Simulation summary

## Al2 Co3 Hf1 (space group P-3m1)
r2SCAN results
N(E) within ~0.4 eV of EF: 0.373 states/eV per atom
spin polarisation in the vicinity of the Fermi level: 51.81 %
largest single-site spin moment (m_max): 0.970 Bohr magnetons

## Pt5 Ti1 (space group Cmmm)
MEAM (force field) results
lowest optical-branch frequency at the BZ center (negative for an imaginary mode): 104.9 cm-1

## Cd4 S1 Te5 Zn2 (space group P1), Al substituting for Zn (Al_{Zn}) (site 1 of 2), substituted fraction x = 1/6
PET-MAD-S 1.6 (machine-learned potential) results
energy of substitution: 0.26 eV

## Ag1 B1 C4 N4 (space group P-43m), Br substituting for N (Br_{N}), substituted fraction x = 1/16
r2SCAN results
average distance from the dopant atom to the nearest neighboring atom: 1.863 Å
relative change in volume per atom: -0.711 %

## As1 Ba1 Cd1 F1 (100) surface (space group P4/nmm), 13.1 Å thick film
HSE06 results
computed band gap: 1.67 eV

## Cs3 F1 O4 Te1 (space group P-43m)
HSE06 results
computed largest spacing between adjacent energy levels near the Fermi level: 5.059 eV
computed highest occupied to lowest unoccupied eigenvalue gap: 5.059 eV

## Cu2HgSiSe2Te2 (space group Fmm2)
PBEsol results
N(E) within ~0.2 eV of EF: 0.059 states/eV per atom
modulus of rigidity (Hill average): 22.98 GPa
Hill-averaged Young's modulus: 61.27 GPa
Poisson's ratio νH in the Hill approximation: 0.333
polycrystalline longitudinal sound velocity: 3.765 km s⁻¹
transverse elastic wave velocity in the polycrystal: 1.884 km s⁻¹

## SrHfO3 (space group Cmcm)
HSE06 results
remark: doubtful: two programs disagree under PBEsol
atomic volume: 20.9 Å^3/atom

## TaIrNiZn (space group I-4m2)
LDA results
N(E) within ~0.2 eV of EF: 0.459 states/eV per atom
Fermi velocity averaged over the Fermi surface: 2.063 10⁵ m/s

## L12 Mg3In (space group Pm-3m)
HSE12s results
computed band gap: 0.00 eV
measured: band gap = 0 eV (AuCu3 type, a metal, no gap)

## Al6Te5Se, sheet
HSE06@PBE results
remark: doubtful
electron affinity (EA): 2.99 eV

## Ga2PSb (space group I-42d)
RS-DDH results
computed largest spacing between adjacent energy levels near the Fermi level: 1.328 eV
computed highest occupied to lowest unoccupied eigenvalue gap: 1.328 eV

## Be1 Sb2 Sn1, (110) thin film, approximately 11 Å thick, indexed in the unit cell of the ordered structure
HSE06 results
computed lowest direct bandgap: 0.672 eV

## Ba5 O4 (101) surface (space group I4/m), 9.3 Å thick film
HSE06 results
remark: doubtful: the smearing may have much effect on the result
computed band gap: 0.00 eV

## Ag1 Ca4 Cu3 F4 Te4 (space group I-42m)
PET-MAD-S 1.6+D3(BJ) (machine-learned potential) results
atomic volume: 19.1 Å^3/atom

## Ir1 Ni5 (space group C2/m), neutral Ir-on-Ni antisite (Ir_{Ni}) (site 1 of 3), supercell of 36 atoms
r2SCAN results
mean radial shift ⟨Δr⟩ of the defect's first neighbours (negative if inward): 0.027 Å
maximum host-atom displacement: 0.049 Å

## Ag1 Al3 Ti2 (010) surface (space group Cmmm), 6.2 Å thick film
PBEsol results
N(E) within ~0.2 eV of EF: 1.017 states/eV per atom

## RbNaPtF6 (space group P312), neutral Ar interstitial, 27-atom cell, from the pure elements
LDA results
remark: doubtful: it includes the strain energy of another functional's geometry
formation energy: 0.11 eV

## LaYO3 (space group P-6m2), As substituting for O, 1 in 18
LDA results
remark: doubtful: it includes the strain energy of another functional's geometry
energy of substitution: 7.98 eV

## Sc2CdS4 (space group Fd-3m)
PBEsol results
lattice parameter a: 10.67 Å
D_calc: 3.612 g cm⁻³
average nearest-neighbor distance ⟨dNN⟩: 2.519 Å
mean interatomic distance between cadmium and its 4 nearest neighbouring atoms: 2.501 Å
measured: a = 10.733 Å (spinel)

## Ca1 Sr8 (space group I4/mmm)
PET-OMat-S (machine-learned potential) results
atomic volume: 53.3 Å^3/atom

## Al1 Ba4 Zn1 (space group P4/mmm), neutral vacant Zn site (Va_{Zn}), supercell of 24 atoms
r2SCAN results
mean radial shift ⟨Δr⟩ of the defect's first neighbours (negative if inward): 0.047 Å
maximum host-atom displacement: 0.050 Å

## CoPt2Ni (space group R-3m), (11-20) surface, 8.0 Å film
HSE06 results
E_vac − EF: 4.60 eV

## epsilon-InSe, Au substituting for Se (Au_{Se}) (site 1 of 2), substituted fraction x = 1/16
DD-RSH-CAM results
computed highest occupied to lowest unoccupied eigenvalue gap: 0.000 eV